DFT results

Compound; Symmetry; Method; Electronic density of states near the Fermi level (within about 0.2 eV) [states/eV per atom]; Near-E_F spin polarization [%]; max. atomic spin moment m_s [Bohr magnetons]
Mn2PtPdNi4; Pmmm; DFT (PBE); 0.814; 3.84; 3.776